Simulation summary

formula	symmetry	case	measured	functional	remark	result
Hf₂TaCN₂	I4mm	-	-	DFT (r2SCAN)	-	density 13.88 g/cm³; mean distance to the nearest neighbour 2.221 Å; lattice constant a 3.189 Å; lattice constant c 13.60 Å; mean distance from the Ta site to its 6 nearest neighbours 2.251 Å
rutile VO2	P42/mnm	at 10 GPa	-	BEEF-vdW	-	density of states within about 0.2 eV of the Fermi level 0.489 states/eV per atom; spin polarisation near the Fermi level 98.59 %; largest spin moment on one atom 1.058 μB
HgGa2S2Se2	C2	+4.5% shear strain between [100] and [010]	-	DFT-PBEsol	without LO-TO splitting	top optical phonon 342 cm-1
In₂Al₅As₄P₃	R3m	-	-	hybrid DFT (HSE06)	-	mean electron mass 0.34 m_e
CsRb₅C₂O₆F₂	Pm	-	-	HISS+SOC	-	mean electron mass 0.58 m_e
NbB₂	Pmmn	-	NbB2 (AlB2 type, P6/mmm): band gap = 0 eV (a metal, no gap)	PBEsol+DMFT	-	theoretical band gap 0.0 eV
PdNiGe	P4/nmm	-	-	DFT-PBEsol	-	phonon-limited resistivity at 300 K 12 μΩ cm
CsKPdBr₄	I4̄m2	-	-	DFT-PBEsol	-	mean electronic relative permittivity 3.066; long-wavelength refractive index (mean over directions) 1.751